{"formula": "TaMo3S8", "sg": "P-6m2", "case": "Fe substituting for Mo (site 1 of 2), 1 in 9", "xc": "r²SCAN+rVV10", "density of states within about 0.4 eV of the Fermi energy [states/eV per atom]": 0.242, "DOS spin polarization near E_F [%]": 24.93, "total magnetic moment per cell [Bohr magnetons]": 3.216, "maximum local spin moment [Bohr magnetons]": 1.620}
{"formula": "BiRuO3", "sg": "R3c, no. 161", "case": "tin substitutional on bismuth, 1 out of 6", "xc": "PBE", "remark": "doubtful", "density of states within about 0.4 eV of the Fermi energy [states/eV per atom]": 0.585}